Crystal	Space group	Case	Theory	Remark	Surface formation energy [J/m^2]
(1 1 0) CaYAuAg surface	F-43m, #216	5.0 Å film	rMS-RPBEl	doubtful: it includes the strain energy of another functional's geometry	0.69
(1 0 0) Sr2IrO3 surface	Immm, #71	3.6 Å film	DFT (PBEsol)	-	0.96
(10-10) Pt3SeTe5 surface	P31m, #157	6.0 Å film	r2SCAN meta-GGA	-	0.82
(1 0 0) Sc2S2Se surface	Immm, #71	14.9 Å film	r2SCAN meta-GGA	-	1.04
(1 1 0) MgHfCuZn surface	F-43m, #216	9.0 Å film	DFT (PBEsol)	-	1.62
(0 0 1) Nb5In2 surface	C2/m, #12	14.7 Å film	r2SCAN meta-GGA	-	2.12
(1 1 0) ZrTi4Co surface	P4/mmm, #123	8.3 Å film	DFT-LDA	doubtful: it includes the strain energy of another functional's geometry	2.11
(11-20) In2Ga2N3As surface	R3m, #160	3.5 Å film	rev-vdW-DF2	doubtful: it includes the strain energy of another functional's geometry	0.78
(1 1 0) CoPtCu2 surface	P4mm, #99	3.8 Å film	HISS	doubtful: it includes the strain energy of another functional's geometry	1.72
(1 0 0) Pt3Au2Cu4 surface	C2/m, #12	4.0 Å film	EAM (force field)	-	2.16
(1 0 0) Ta3Pd surface	Cmmm, #65	6.9 Å film	DFT (PBEsol)	-	2.89
Ga3N2P	Imm2	(100) surface, 8.5 Å film	r2SCAN meta-GGA	-	1.07
(1 1 0) VPd surface	Pnma, #62	3.9 Å film	HSE06 hybrid DFT	doubtful: it includes the strain energy of another functional's geometry	1.75
(1 1 0) MgPtAs surface	F-43m, #216	8.6 Å film	vdW-DF3-opt2	doubtful: it includes the strain energy of another functional's geometry	1.02
(1 0 0) BaMg2Ga6 surface	Immm, #71	8.6 Å film	r2SCAN+SOC	doubtful: it includes the strain energy of another functional's geometry	0.81
ZrRh3Zn2	P-3m1	(10-10) surface, 3.8 Å film	HSE06 hybrid DFT	doubtful: it includes the strain energy of another functional's geometry	2.07
Ru2Ir2Co	R3m	(11-20) surface, 5.3 Å film	MACE-MPA-0 (machine-learned potential)	-	2.75
(1 0 1) Mn2B surface	I4/mcm, #140	6.3 Å film	DFT (PBEsol)	doubtful	3.99
(1 0 0) HfPd2Si2 surface	I4/mmm, #139	3.9 Å film	PET-MAD-S 1.6 (machine-learned potential)	-	1.76
(1 1 0) Ag5Al2 surface	I4/mmm, #139	10.8 Å film	DFT (PBEsol)	-	1.07
(11-20) CuGePS surface	R3m, #160	3.7 Å film	r2SCAN meta-GGA	-	0.54
(1 0 0) TaNbPd surface	P4/nmm, #129	8.2 Å film	SCAN+rVV10	doubtful: it includes the strain energy of another functional's geometry	2.88
(10-11) Ba4Au3 surface	R-3m, #166	9.4 Å film	r2SCAN+rVV10	-	0.59
(0 1 0) ordered Mg0.5Cd0.5S0.25Te0.75 surface	Cm, #8	11.1 Å film	DFT (PBEsol)	-	0.33
Sr2IrN2	I4/mmm	(001) surface, 6.2 Å film	HSEsol	doubtful: it includes the strain energy of another functional's geometry	0.83
LaAu3As2	P-1	(100) surface, 8.4 Å film	r2SCAN meta-GGA	doubtful: it includes the strain energy of another functional's geometry	0.62
(1 0 0) YNi2B2C surface	I4/mmm, #139	7.0 Å film	DFT-LDA	doubtful: it includes the strain energy of another functional's geometry	2.61
(1 0 0) SnHg3Se4 surface	I-42m, #121	9.4 Å film	PET-OMAD-S (machine-learned potential)	-	0.33
(11-20) ordered Ga0.75Al0.25P0.25As0.75 surface	P3m1, #156	5.9 Å film	DFT (PBEsol)	-	0.71
(1 0 0) LaRuGe surface	P4/nmm, #129	4.3 Å film	HSE06 hybrid DFT	doubtful: it includes the strain energy of another functional's geometry	1.28
(0 1 0) ordered Mg0.4Cd0.4Zn0.2S surface	Cm, #8	4.0 Å film	HSE06 hybrid DFT	-	0.40
(1 1 0) SrCa2Ga surface	P4/mmm, #123	5.3 Å film	PET-OMat-S (machine-learned potential)	-	0.40